crystal, symmetry, theory, result
ordered Hg₀.₅Zn₀.₅S₀.₅Se₀.₅, "R3m, No. 160", PET-OMAD-S (machine-learned potential), wavenumber of the lowest-lying optical phonon at the Brillouin zone centre (negative if imaginary) 15.25 cm^-1
SiPS₃, "Pc, No. 7", rVV10, effective mass of electrons 0.63 m₀